First-principles data

rSCAN gives ZnAl [Fd-3m] a volume per atom of 16 Å3/atom.